We ran r2SCAN on PtRbAtO6 (space group P312, no. 149) and found that its splitting of the top two valence bands is 0.02 eV.

We ran r2SCAN on GaIrCoNb (space group I-4m2, no. 119) and found that its reflectance at 450 nm is 57 %, its reflectance at 550 nm is 54 %, its reflectance at 633 nm is 57 % and its reflectance at 650 nm is 58 %.